Computed values

When Fm-3m Co2FeAl (110) on top of Fd-3m PrPt2 (110) is calculated with r²SCAN+rVV10, the work of separation (WoS) is 3.46 J/m², the shortest interatomic distance across the interface is 2.46 Å and the contact potential difference (CPD) is 1.32 eV.

We ran r²SCAN+rVV10 with HSE06 band edges on Pnma GeSe(001) on P-4m2 AlGaAs2(001) [zincblende (100)] and found that its VBO (GeSe − AlGaAs2) is 0.05 eV and its CBO (GeSe − AlGaAs2) is -0.37 eV.

When InP3 on diamond(001) is calculated with r2SCAN meta-GGA, the specific interfacial energy is 3.34 J/m².

We ran r²SCAN+rVV10 on Zr (0001)/GaTe monolayer (remark: the sheet didn't stay whole) and found that its unrelaxed interfacial cleavage energy is 3.379 J/m², its height of the monolayer above the substrate surface is 2.278 Å, its WF of the contact is 4.348 eV and its change in E_vac after adding the 2D layer is 0.185 eV.